Computed values

When the Zr_Hf defect in AlHfPt (P6̄2c) (1 of 12 replaced) is calculated with HSEsol, the density of states within about 0.4 eV of the Fermi energy is 0.288 states/eV per atom.
We ran hybrid DFT (HSE06) on AlAu₂Y₃ (P4/mmm) and found that its density of states within about 0.4 eV of the Fermi energy is 0.437 states/eV per atom.
We ran GFN1-xTB (tight binding) on Ti4CuSe8 (I-4m2) and found that its density of states within about 0.4 eV of the Fermi energy is 1.949 states/eV per atom.
When the Sb_Co defect in C15 Co₂Ta (1 of 16 replaced) is calculated with PBEsol+SOC, the density of states within about 0.4 eV of the Fermi energy is 1.437 states/eV per atom, the M_tot per cell is 0.064 Bohr magnetons and the highest spin moment of any atom is 0.014 Bohr magnetons.
We ran WC on CoRh₂W (Amm2) and found that its density of states within about 0.4 eV of the Fermi energy is 0.737 states/eV per atom, its spin polarization near E_F is -3.13 % and its highest spin moment of any atom is 0.574 Bohr magnetons.
We ran hybrid DFT (HSE06) on Au₃Sn₃Sr (Pmmn) and found that its density of states within about 0.4 eV of the Fermi energy is 0.291 states/eV per atom.
When the neutral Oᵢ defect in Ta₁₃W₃ (Amm2) (supercell size: 32 atoms) is calculated with DFT-PBEsol, the density of states within about 0.4 eV of the Fermi energy is 0.972 states/eV per atom.
When a neutral Al vacancy in VCr2AlB4 (Pmmm) (32-atom cell) is calculated with hybrid DFT (HSE06), the density of states within about 0.4 eV of the Fermi energy is 0.341 states/eV per atom.
When the neutral Va_Rh defect in Cu₉Pd₂Rh (P4/mmm) (supercell size: 48 atoms) is calculated with WC, the density of states within about 0.4 eV of the Fermi energy is 0.511 states/eV per atom.
When the neutral Va_Zr defect (site 1 of 2) in C₅OZr₆ (C2/m) (supercell size: 36 atoms) is calculated with hybrid DFT (HSE06), the density of states within about 0.4 eV of the Fermi energy is 0.125 states/eV per atom.
When the neutral Va_Ga defect (site 1 of 3) in AlAu₃Ca₂Ga₄ (P4̄m2) (supercell size: 30 atoms) is calculated with hybrid DFT (HSE06), the density of states within about 0.4 eV of the Fermi energy is 0.356 states/eV per atom.
We ran r2SCAN+SOC on TiW3N4 (Imm2) and found that its density of states within about 0.4 eV of the Fermi energy is 0.379 states/eV per atom.
We ran DFT-PBEsol on ordered Ge₁.₅Si₂.₅C₃ (P1) and found that its density of states within about 0.4 eV of the Fermi energy is 0.119 states/eV per atom.
We ran DFT-PBEsol on Mn₃Ni₂Pd₂ (Fmm2) (remark: doubtful) and found that its density of states within about 0.4 eV of the Fermi energy is 1.349 states/eV per atom, its spin polarization near E_F is -19.23 % and its highest spin moment of any atom is 3.420 Bohr magnetons.
We ran rMS-RPBEl on the Hg_Ga defect in C₂GaSiTi₄ (P6̄m2) (1 of 4 replaced) and found that its density of states within about 0.4 eV of the Fermi energy is 0.370 states/eV per atom.
When the neutral La_Zn defect in La₃OZn (Imma) (supercell size: 30 atoms) is calculated with hybrid DFT (HSE06), the density of states within about 0.4 eV of the Fermi energy is 0.556 states/eV per atom.
When the As_S defect (site 2 of 3) in Ag₂GeS₄Sb (Pmn2₁) (1 of 16 replaced) is calculated with DFT-PBEsol (remark: doubtful: the cells may differ in a second way, such as a distortion that only some of them made, so their differences needn't come from the stated change), the density of states within about 0.4 eV of the Fermi energy is 0.176 states/eV per atom.
When the Au_Ni defect in L12 GeNi₃ (16.7% Au-doped) is calculated with DFT (LDA), the density of states within about 0.4 eV of the Fermi energy is 0.587 states/eV per atom.
When Mg14AgIn (P4/mmm) is calculated with r2SCAN+SOC, the density of states within about 0.4 eV of the Fermi energy is 0.392 states/eV per atom.
When the Sb_Sn defect (next to 2 Ge and 2 Sn) in ordered Sn₀.₄Ge₀.₆ (C2) (1 of 12 replaced) is calculated with DFT-PBEsol, the density of states within about 0.4 eV of the Fermi energy is 0.184 states/eV per atom.
We ran DFT-PBEsol on AgAl₆ (R3̄m) and found that its density of states within about 0.4 eV of the Fermi energy is 0.339 states/eV per atom.
When the Nb_Ti defect (site 1 of 3) in Fe₄RuTi₅ (P4/mmm) (1 of 20 replaced) is calculated with DFT-PBEsol (remark: doubtful), the density of states within about 0.4 eV of the Fermi energy is 0.557 states/eV per atom.
When the neutral Va_Zr defect (6-fold site) in Ge₂Zr₃ (P4/mbm) (supercell size: 30 atoms) is calculated with v2-sregTM, the density of states within about 0.4 eV of the Fermi energy is 0.726 states/eV per atom.
We ran DFT-PBEsol on PdRuSi₂Y (I4̄m2) and found that its density of states within about 0.4 eV of the Fermi energy is 0.441 states/eV per atom.
When Cd substituting for Sn in Pd2AuSn (P4/mmm) (1 in 8) is calculated with HSE03, the density of states within about 0.4 eV of the Fermi energy is 0.374 states/eV per atom.
We ran DFT-PBEsol on AgY₅ (P4/mmm) and found that its density of states within about 0.4 eV of the Fermi energy is 1.423 states/eV per atom.
We ran r2SCAN+rVV10 on ordered Hf₀.₅Zr₀.₅IrNi (Pm) and found that its density of states within about 0.4 eV of the Fermi energy is 0.693 states/eV per atom and its mixing energy relative to HfIrNi and ZrIrNi in the Cmcm structure is 0.886 meV atom⁻¹.
When D019 Fe₃Ga is calculated with hybrid DFT (HSE06), the density of states within about 0.4 eV of the Fermi energy is 0.391 states/eV per atom, the spin polarization near E_F is -44.33 % and the highest spin moment of any atom is 2.866 Bohr magnetons. Experimentally, Fe3Ga (Fm-3m) has an ordered moment of 2.18 μB (for Fe, 298 K, site D).
We ran DFT-PBEsol on Al₆La₂Zn₃ (P31m) and found that its density of states within about 0.4 eV of the Fermi energy is 0.307 states/eV per atom.
When a neutral Se vacancy (site 1 of 3) in a sheet of PtTa2Se6 (27-atom cell) is calculated with DFT (r2SCAN), the density of states within about 0.4 eV of the Fermi energy is 0.202 states/eV per atom.
We ran DFT-PBEsol on the neutral Va_Ga defect in GaMgPd₄Zn₂ (P4/mmm) (supercell size: 32 atoms) and found that its density of states within about 0.4 eV of the Fermi energy is 0.254 states/eV per atom.
We ran DFT-PBEsol on the Zn_Al defect (site 2 of 2) in Al₃Co₄Ta (I4/mmm) (1 of 12 replaced) and found that its density of states within about 0.4 eV of the Fermi energy is 0.523 states/eV per atom and its highest spin moment of any atom is 0.586 Bohr magnetons.